initially bare (110)-oriented rutile SnO2 after a surface uptake of 0.8 × 10¹⁴ HBr/cm² (1.29 nm² supercell) was studied in r2SCAN+rVV10 (remark: from a provisional projection; sensitive to the slab's thickness), where its avg. ICOHP (O–Sn back bonds, intact), before modification, surface O binding 1 added H equals -6.07 eV and its final-state average ICOHP of the unbroken back bonds to Sn of surface O atoms having 1 added H neighbors equals -4.14 eV.